Calculated properties

compound, space group, case, theory, result
B20 CoSi, P2_13, (001) plane strained biaxially by -0.5%, PET-OMat-S (machine-learned potential), "energy relative to the unstrained cell 0.673 meV/atom; mean in-plane stress, positive in tension -2.002 GPa"
Sn3SiO8, Immm, +1.5% biaxial strain in the (001) plane, rigid-ion Morse (force field), "energy relative to the unstrained cell 6.791 meV/atom; mean in-plane stress, positive in tension 6.371 GPa"
rock-salt BaTe, -, -1.2% uniaxial deformation along [001], PET-OMat-S (machine-learned potential), "energy relative to the unstrained cell 1.350 meV/atom; uniaxial stress, positive in tension -0.826 GPa"
cubic SrTiO3, Pm-3m, -1% biaxial strain in the (110) plane, DFT-PBE, "energy relative to the unstrained cell 2.965 meV/atom; mean in-plane stress, positive in tension -3.672 GPa"
Hf2Ti2C3N, R-3m, -3% uniaxial deformation along [0001], PET-OMAD-S (machine-learned potential), "energy relative to the unstrained cell 12.56 meV/atom; uniaxial stress, positive in tension -12.20 GPa"
PbS2, I4/mcm, "+1% biaxial strain in the (100) plane, other dimensions held", DFT-PBE, "energy relative to the unstrained cell 1.614 meV/atom; mean in-plane stress, positive in tension 1.025 GPa"
LaYCr2O6, R3, +2% axial strain along [0001] at fixed cross-section, MACE-MPA-0 (machine-learned potential), "energy relative to the unstrained cell 2.974 meV/atom; uniaxial stress, positive in tension 3.880 GPa"
Sb2SeTe2, -, "sheet, uniaxial Δa/a0 = +3%, with a the shortest lattice vector", PET-OMat-S (machine-learned potential), "energy relative to the unstrained cell 3.827 meV/atom; uniaxial stress, positive in tension 1.311 N/m"
BaCa2F6, P-3m1, (0001) plane strained biaxially by -1.6%, DFT-PBEsol, "energy relative to the unstrained cell 3.357 meV/atom; mean in-plane stress, positive in tension -1.860 GPa"
CoCuSi2, Pmc21, "+2% biaxial strain in the (001) plane, other dimensions held", MACE-MPA-0 (machine-learned potential), "energy relative to the unstrained cell 8.319 meV/atom; mean in-plane stress, positive in tension 5.060 GPa"
Pb5SnS4Se2, C2/m, +1.5% uniaxial deformation along [010], DFT-PBE, "energy relative to the unstrained cell 1.108 meV/atom; uniaxial stress, positive in tension 0.881 GPa"
ZnGa2Se4, Ama2, "(001) in-plane biaxial strain of +1%, no out-of-plane cell relaxation", DFT-PBEsol, "energy relative to the unstrained cell 0.886 meV/atom; mean in-plane stress, positive in tension 0.875 GPa"
ordered Sc0.5Al0.5N, P4/mmm, (110) plane strained biaxially by -2%, PET-OMat-S (machine-learned potential), "energy relative to the unstrained cell 12.03 meV/atom; mean in-plane stress, positive in tension -9.853 GPa"
ScInN2, P4/mmm, -3% uniaxial strain along [110], SevenNet-l3i5+D3(BJ) (machine-learned potential), "energy relative to the unstrained cell 10.96 meV/atom; uniaxial stress, positive in tension -10.12 GPa"
cristobalite-type BAsO4, -, "(110) in-plane biaxial strain of +1.5%, no out-of-plane cell relaxation", DFT-PBEsol, "energy relative to the unstrained cell 1.751 meV/atom; mean in-plane stress, positive in tension 2.063 GPa"
Cd6ZnS7, Cm, shear strain of +1.12% between the [100] and [010] directions, Stillinger-Weber (force field), energy relative to the unstrained cell 0.394 meV/atom; shear stress 0.469 GPa
Pb2TiHfO6, Pmm2, "(001) in-plane biaxial strain of -3%, no out-of-plane cell relaxation", PET-OMat-S (machine-learned potential), "energy relative to the unstrained cell 26.52 meV/atom; mean in-plane stress, positive in tension -10.91 GPa"
ordered Mg0.75Zn0.25O, Pm-3m, +2.4% axial strain along [111] at fixed cross-section, DFT-PBEsol, "energy relative to the unstrained cell 5.329 meV/atom; uniaxial stress, positive in tension 7.877 GPa"
CdHgZn2S4, P3m1, (10-10) plane strained biaxially by -1%, Stillinger-Weber (force field), "energy relative to the unstrained cell 1.996 meV/atom; mean in-plane stress, positive in tension -1.466 GPa"
sphalerite-type CdSe, -, -3% uniaxial deformation along [001], DFT-PBE, "energy relative to the unstrained cell 2.084 meV/atom; uniaxial stress, positive in tension -0.674 GPa"
BaSrHf2O6, P4/mmm, (110) plane strained biaxially by -3%, PET-OMAD-S (machine-learned potential), "energy relative to the unstrained cell 27.61 meV/atom; mean in-plane stress, positive in tension -11.09 GPa"
zinc-blende CdS, -, +2% uniaxial deformation along [111], Stillinger-Weber (force field), "energy relative to the unstrained cell 3.403 meV/atom; uniaxial stress, positive in tension 2.192 GPa"
Zr2SnPtSe8, -, "sheet, +1.6% uniaxial strain along a shortest lattice vector, other dimensions held", GFN1-xTB (tight binding), "energy relative to the unstrained cell 1.332 meV/atom; uniaxial stress, positive in tension 0.697 N/m"
ZrSnS2Se2, -, "sheet, -1.2% equibiaxial in-plane strain", SevenNet-l3i5 (machine-learned potential), "energy relative to the unstrained cell 2.518 meV/atom; mean in-plane stress, positive in tension -0.848 N/m"
SiGe, R3m, "+1% biaxial strain in the (11-20) plane, other dimensions held", Tersoff (force field), "energy relative to the unstrained cell 2.762 meV/atom; mean in-plane stress, positive in tension 2.035 GPa"
ordered CdSe0.5Te0.5, P3m1, (0001) plane strained biaxially by +0.8%, PET-OMAD-S+D3(BJ) (machine-learned potential), "energy relative to the unstrained cell 0.925 meV/atom; mean in-plane stress, positive in tension 0.604 GPa"
Sc2InGaO6, R3, (0001) plane strained biaxially by +1%, DFT (LDA), "energy relative to the unstrained cell 2.551 meV/atom; mean in-plane stress, positive in tension 3.641 GPa"
Co3Ni2Si10, C2/m, (001) plane strained biaxially by -1.5%, PET-OMat-S (machine-learned potential), "energy relative to the unstrained cell 3.775 meV/atom; mean in-plane stress, positive in tension -3.271 GPa"
ordered W0.75Mo0.25S2, Imm2, shear strain of +3% between the [001] and [010] directions, PET-OMat-S+D3(BJ) (machine-learned potential), energy relative to the unstrained cell 0.636 meV/atom; shear stress 0.360 GPa
Ag3Cu3Sn2, Pm, (001) plane strained biaxially by +1.6%, PET-MAD-S 1.6 (machine-learned potential), "energy relative to the unstrained cell 1.383 meV/atom; mean in-plane stress, positive in tension 0.943 GPa"
Sr2ZrTiO6, I4/m, -1.5% uniaxial deformation along [110], DFT-PBEsol, "energy relative to the unstrained cell 2.567 meV/atom; uniaxial stress, positive in tension -4.101 GPa"
β-tridymite SiO2, -, -3% axial strain along [1-100] at fixed cross-section, DFT-PBEsol, "energy relative to the unstrained cell 11.07 meV/atom; uniaxial stress, positive in tension -6.985 GPa"